Formula; System; Theory; Remark; Result
SiCl2I adsorbed on C54-TiSi2(111) with Si termination; -; r2SCAN+rVV10//rev-vdW-DF2; the same calculation in rev-vdW-DF2 missed its lab check; formation energy relative to HCl(g), SiH4(g), HI(g) and H2(g) -3.31 eV
Si-terminated hexagonal MoSi2(10-11) with adsorbed C2; -; rev-vdW-DF2; -; "Bader charge on the adsorbate (net) -2.31 e; work function shift on adsorption at 1 adsorbate per 1.07 nm² -0.06 eV; ω_max of the adsorbate (harmonic) 1415 cm⁻¹"
vacant O site in low-density amorphous InGaZnO4 (mass density 4.75 g/cm³); 168-atom sample no. 1; HSE06 + transition-state theory with r2SCAN prefactors; "a learned potential made the glass; not checked against measurements"; "log10 of the defect diffusion coefficient in cm²/s at 100 °C, with the Fermi level at the CBM and trapping at charge 0 -30.0; log10 of the defect diffusion coefficient in cm²/s at 200 °C, with the Fermi level at the CBM and trapping at charge 0 -23.9; log10 of the defect diffusion coefficient in cm²/s at 300 °C, with the Fermi level at the CBM and trapping at charge 0 -19.9; log10 of the defect diffusion coefficient in cm²/s at 400 °C, with the Fermi level at the CBM and trapping at charge 0 -17.1"
the gas-phase dissociation InMe2(Me-amd) → InMe(Me-amd) + CH3; Me-amd: N,N'-dimethylacetamidinato; PBE0-D3(BJ)//ωB97X-D3(BJ); not checked against measurements; bond cleavage energy at 0 K 2.69 eV